When a nanosheet of InGa₂V₃C₃Ge₃ is calculated with WC (remark: doubtful: it includes the strain energy of another functional's geometry), the ΔE_mix vs. isostructural 2D InVCGe and 2D GaVCGe is -9.604 meV per atom.
We ran MACE-MPA-0 (machine-learned potential) on a sheet of In2GaV3C3Ge3 (remark: doubtful: the cell and its end members may not have kept one structure) and found that its ΔE_mix vs. isostructural 2D InVCGe and 2D GaVCGe is -14.78 meV per atom.